Computed values

Compound & System & Theory & Remark & Result \\
\hline
freestanding (111) membrane of 5 cation layers taken from the rhombohedral R3 polymorph of HfO$_2$ & indexed on a 5.1 × 5.1 × 5.1 Å cell, in-plane lattice relaxed, with areas as cut, bare, faces named by its polarization as cut & PBEsol on r2SCAN+rVV10 geometries & not checked against measurements; the film left that phase as it relaxed, and what it became depends on the search & slab energy in excess of the bulk crystal divided by the total area of both surfaces 0.935 J/m^2; energy with respect to the bulk monoclinic (P21/c) phase 449.6 meV per cation; vacuum level offset ΔE$_{vac}$ (positive polar face minus negative polar face) -2.18 eV \\
freestanding (100)-oriented Hf$_{0.5}$Zr$_{0.5}$O$_2$ thin film 4 cation layers thick, cut from the ferroelectric orthorhombic Pca2_1 phase & in-plane cell relaxed, areas from the as-cut cell, no adsorbates, polar axis along [001], Hf and Zr on alternating planes, faces identified by the as-cut polarization & one-shot HSE06 on r2SCAN+rVV10 orbitals and geometries & not checked against measurements; the film left that phase as it relaxed, and what it became depends on the search & slab energy in excess of the bulk crystal divided by the total area of both surfaces 0.922 J/m^2; energy with respect to the bulk monoclinic (P21/c) phase 432.9 meV per cation \\
a free-standing (111) film of 5 cation layers cut from polar orthorhombic (Pca21) ZrO2 & polar axis c, with 2 × (O replaced by 2 F) on each face per 46 Å² cell & PBEsol on r2SCAN+rVV10 geometries & not checked against measurements; includes the effect of the field from its faces' net charge; it may have no barrier to the lower form; only metastable & excess energy normalised to surface area, averaged over both sides, taking the crystal and free HF and H$_2$O at 0 K as zero -0.063 J/m^2; formation energy relative to bulk monoclinic P21/c and gas-phase HF and H$_2$O at 0 K 34.2 meV per cation; energy of the exchange reaction between the bare film and HF, evolving H$_2$O, per O replaced by 2 F (negative if exothermic) -1.934 eV \\